Simulation summary

At the r²SCAN + SOC level, orthorhombic Rb₃Sb₂Sc (space group Ibam, #72) shows a valence spin splitting of 0.00 meV, a valence spin splitting coefficient α of 0.00 eV Å, a conduction spin splitting of 0.00 meV and a conduction spin splitting coefficient α of 0.00 eV Å. At the r²SCAN+rVV10 level, InNpSnCl6 (space group P-31c) shows a formation energy of -1.7 eV per atom. At the r2SCAN level, Na3(CO3)2 (space group Pnnm) shows an electrons per atom (filled shells, C 2p) of 1.4, a band centre from the Fermi level (filled shells, C 2p) of -6.14 eV, an electrons per atom (filled shells, O 2p) of 4.8 and a band centre from the Fermi level (filled shells, O 2p) of -3.31 eV. At the r²SCAN + SOC level, Sr2Ti6O11N2 (space group Cm) shows a r2SCAN gap with the coupling of 2.62 eV.